First-principles data

unsupported (010) nanosheet comprising 6 cationic layers of orthorhombic Pca21-ZrO2, polar axis c, with 1 × (3 O replaced by 2 N) on each face per 27 Å² cell by PBEsol on r2SCAN+rVV10 geometries (remark: not checked against measurements) -> surface energy (mean of both faces, relative to the crystal and free NH3 and H2O at 0 K) 4.33 J/m², E − E_ref (ref.: bulk monoclinic P21/c with isolated NH3 and H2O at 0 K) 1260.3 meV per cation, energy of the parent bulk crystal relative to the bulk monoclinic (P21/c) phase 52.3 meV per cation, reaction energy per 3 O replaced by 2 N in the bare film, consuming NH3 and releasing H2O (negative if favorable) 4.388 eV, absolute electrostatic potential energy difference between the vacuum regions on either side of the slab 0.00 eV